Computed values

Ga₈La₁₆AsN₂₃ (space group P2, #3) | r²SCAN+rVV10 | modulus of rigidity (G): 54 GPa | Young's modulus E: 142 GPa
Ba7LaCu4(CO4)(AsO4)7 (space group Pm) | r²SCAN+U | modulus of rigidity (G): 19 GPa | Young's modulus E: 51 GPa
AlIn₂Cu₃Te₆ (space group I-42d, #122) | r²SCAN+rVV10 | modulus of rigidity (G): 23 GPa | Young's modulus E: 61 GPa
Cu₅TeS₃ (space group R3m, #160) | r²SCAN | modulus of rigidity (G): 25 GPa | Young's modulus E: 68 GPa
hexagonal rhodium monoboride | r²SCAN+rVV10 | modulus of rigidity (G): 118 GPa | Young's modulus E: 312 GPa
CeCa₂LiSeS₃ (space group Amm2, #38) | r²SCAN | modulus of rigidity (G): 31 GPa | Young's modulus E: 76 GPa
Al₂Ni₂Si (space group P-3m1, #164) | r²SCAN | modulus of rigidity (G): 104 GPa | Young's modulus E: 258 GPa
Au₂Ir₃B₂ (space group P6₃/mmc, #194) | r²SCAN | modulus of rigidity (G): 59 GPa | Young's modulus E: 164 GPa
ZnCa₂Ge₂O₇ (space group P-42₁m, #113) | r²SCAN | modulus of rigidity (G): 18 GPa | Young's modulus E: 51 GPa
Hf2ZrSe6 (space group P-31m) | r²SCAN+D4 | modulus of rigidity (G): 22 GPa | Young's modulus E: 53 GPa
Cu2ThSe3 (space group Cmcm) | r²SCAN | modulus of rigidity (G): 26 GPa | Young's modulus E: 70 GPa
VCd₂₀Li₃Se₂₄ (space group R3, #146) | r²SCAN+rVV10 | modulus of rigidity (G): 12 GPa | Young's modulus E: 33 GPa